Simulation summary

Ta₂BaO₆ in Pmma, orthorhombic, p-type transport; HSE06+SOC; Seebeck coefficient at 300 K (doping 1e+18 per cm³) 746 μV/K; Seebeck coefficient at 300 K (doping 1e+19 per cm³) 547 μV/K; Seebeck coefficient at 300 K (doping 1e+20 per cm³) 349 μV/K; Seebeck coefficient at 300 K (doping 1e+21 per cm³) 153 μV/K
Ir₇Er₄Ge₆ in Im3̄m, cubic; DFT-r2SCAN; rms displacement along one axis at 298 K (Er) 0.077 Å; rms displacement along one axis at 298 K (Ir) 0.058 Å; rms displacement along one axis at 298 K (Ge) 0.064 Å
RuTiTe in F4̄3m, cubic; DFT-r2SCAN (remark: signs depend on the cell's orientation); ions' part of the Pockels coefficient (r41) -1.43 pm/V
AlCuOSe in P4/nmm, tetragonal; DFT-r2SCAN (remark: has imaginary modes; without LO-TO splitting); highest zone-center phonon 664 cm-1